DFT results

crystal  symmetry  method  remark  enthalpy of mixing ΔH_mix from the Cmmm end members Sr3CaS4 and Ba3CaS4 [meV atom⁻¹]
Ba2SrCaS4  Cmmm  LDA  doubtful: it includes the strain energy of another functional's geometry  42.47